First-principles data

r²SCAN's bands fitted to HSE06's (with spin-orbit coupling) gives Ca2AuP (No. 11) (temperature: 600, bands: hse06, carriers: electrons, doping: 19) a bandgap of the input band structure (HSE06 with SOC) of 0.82 eV.
r²SCAN+rVV10 predicts that CuPS (P31) has a decomposition energy (negative if stable) of 19 meV/atom.
DFT (r2SCAN) gives Ba2AlTaO6 (No. 225) (temperature: 300, grain: 20) a κL along c at 300 K (r2SCAN-BTE) of 8.94 W/m-K.
r²SCAN, with independent particles gives La3BiTe2 (No. 164) (gap: HSE06, wavelength: 248, period: 100, width: 30, height: 150) a n_film(248 nm) of 2.41 and a k_film(248 nm) of 2.03.
DFT (r2SCAN) gives Al2SbTe (No. 123) a bulk modulus K of 64 GPa.
r²SCANh predicts that Na3As-type Na3P has a net magnetic moment μ of 0.0 Bohr magnetons per atom.
DFT (r2SCAN) predicts that MnInAlS4 (No. 82) has a volume of 23 Å³/atom.
r²SCAN+rVV10 predicts that wurtzite-derived Mg2SbN3 (Cmc21) has a net magnetic moment μ of 0.0 Bohr magnetons per atom.
DFT-PBEsol predicts that SrLa2B15H2 (No. 139) (wavelength: 633, thickness: 10) has an a* value of -8, a b* value of -4, a chroma in the L*a*b* color space of 9, a solar absorption efficiency of a flat surface of 54 %, a T_vis (daylight, 10 nm thick film) of 60 % and a width of the photon-energy range with indefinite permittivity of 0.26 eV.
Meep, on r²SCAN with the gap of HSE06 gives Li2BaTe2 (No. 62) a zone efficiency of a planar lens at 532 nm of 65 %.
hybrid DFT (HSE06) predicts that 4H-Ge (No. 194) has a calculated smallest valence-to-conduction band separation at the same k-point of 0.55 eV.
DFT (r2SCAN) predicts that AcTaO4 (No. 29) has a volume of 14 Å³/atom.
hybrid DFT (HSE06) predicts that KAuS (I4/mmm) has a calculated bandgap energy of 2.1 eV.
r²SCAN+rVV10 predicts that TlCu3In6SiTe13 (No. 1) has a formation energy of -0.3 eV atom⁻¹.
the bands' velocities (r²SCAN, with PBEsol's spin-orbit correction) predicts that Th5Sn3B (No. 193) (spin-orbit: if heavy) has a Drude plasma frequency from r2SCAN, SOC-corrected where applicable of 2.19 eV.
DFT (r2SCAN) gives SrMnTh2N5 (I4/mcm) a formation energy of -1.3 eV atom⁻¹.
r²SCAN0 gives CaHgO2 (No. 166) a calculated smallest valence-to-conduction band separation at the same k-point of 5.25 eV, a mass density of 6.63 g/cm3 and a decomposition energy (negative if stable) of -110 meV/atom.
DFT (r2SCAN) gives LuCo2Si2 (I4/mmm) a mass density of 8.34 g/cm3, a decomposition energy (negative if stable) of -86 meV/atom, a cohesive energy per atom of 5.37 eV atom⁻¹ and an electronic DOS g(EF) of 0.39 per eV per atom.
DFT (r2SCAN) gives In6WO12 (R-3) (temperature: 300) a κL along c at 300 K (r2SCAN-BTE) of 4.01 W/m-K.
an independent-particle absorption spectrum (r²SCAN, shifted to HSE06's gap) gives SiO2 (No. 12) (gap: HSE06, wavelength: 589, thickness: 500) a calculated energy of the absorption threshold above the fundamental gap of 0.61 eV, a refractive index n (λ = 589 nm) of 1.56 and a birefringence at a wavelength of 589 nm of 0.078. When SiO2 (quartz (amethyst), P3121) is measured, the size of the birefringence is 0.009 (single crystal). When SiO2 (quartz, P3121) is measured, the refractive index is 1.553 (at 589.3 nm, 293 K).
DFT (r2SCAN) gives RbBiO2 (No. 15) a bulk modulus K of 28 GPa.
r²SCAN+rVV10, for the best-conducting or the mean polarisation predicts that KB4N4 (No. 160) has an interband onset energy (interband ε₂ = 1, best-conducting or average polarisation) of 5.27 eV and a lowest plasmon resonance energy (max-conductivity or avg. polarization) of 1.78 eV.
r²SCAN+rVV10 predicts that PbHfO3 (No. 161) has a mass density of 10.27 g/cm3, a decomposition energy (negative if stable) of 11 meV/atom and a cohesive energy per atom of 6.48 eV atom⁻¹.
TASK predicts that Be5GeAs2Se4 (No. 115) has a calculated Eg,dir^TASK − Eg,fund^TASK of 0.08 eV.